the CrRuIrGa(110) surface (space group F-43m) (4.2 Å thick) was studied in GGA-PBEsol (remark: not the ground state), where its work function φ equals 4.8 eV.
Within r²SCAN+rVV10, the (10-11) surface of Y2Ga3Al3 (space group R-3m) (10.4 Å film) is found to have a work function φ of 3.6 eV.
Within GGA-PBEsol, the (11-20) surface of LiTbSe2 (space group R-3m) (4.0 Å film) is found to have a work function φ of 4.5 eV.
Within HSE03, the Sr2PdAl(11-20) surface (space group R3m) (8.7 Å thick) is found to have a work function φ of 2.9 eV.
Within r²SCAN+D4, a (001) slab of Al (aluminum) (space group P4_132) (5.2 Å thick) is found to have a work function φ of 4.3 eV. As measured, Al (fcc, Fm-3m) has a work function of 4.41 eV ((001) face).
the ordered Ta0.5Nb0.5W(110) surface (space group P4/mmm) (6.8 Å thick) was studied in HSE06 hybrid DFT, where its work function φ equals 4.9 eV.
A (10-10) slab of kotulskite (palladium monotelluride) (space group P6_3/mmc) (3.6 Å thick) was studied in GGA-PBEsol, where its work function φ equals 4.7 eV.
the SrMg2Bi2(100) surface (space group C2/m) (9.8 Å thick) was studied in HSE06 hybrid DFT (remark: doubtful), where its work function φ equals 4.1 eV.
the RuSb(010) surface (space group Pnma) (3.8 Å thick) was studied in r2SCAN meta-GGA, where its work function φ equals 4.8 eV.
Within HSE06 hybrid DFT, the Ag8In2Sn(100) surface (space group C2/m) (14.3 Å thick) is found to have a work function φ of 4.1 eV.
A thin (10-10)-oriented layer of Y6GaAs2 (roughly 14 angstroms thick, using the ordered phase's crystallographic axes, outermost yttrium atoms replaced by scandium) was studied in HSE12s, where its work function φ equals 2.9 eV.
Within r2SCAN meta-GGA, the TiPdAl(10-10) surface (space group P6_3/mmc) (3.8 Å thick) is found to have a work function φ of 4.5 eV.